## Ga1 N3 Sc2 in C2/m
r2SCAN results
remark: doubtful: it includes the strain energy of another functional's geometry
E<sub>form</sub>: -1.50 eV per atom

## NiC in Fm-3m
PBE results
E<sub>form</sub>: 1.03 eV per atom

## Si2 Ta1 Ti1 in Pmmm
SCAN results
remark: doubtful: it includes the strain energy of another functional's geometry
E<sub>form</sub>: -0.37 eV per atom

## Si3 Sn1 Ti2 V2 in Pm
PET-OMat-S (machine-learned potential) results
E<sub>form</sub>: -0.36 eV per atom